RbAgGaF5 (Pmmm, #47) by PBEsol => formation energy -2.24 eV atom⁻¹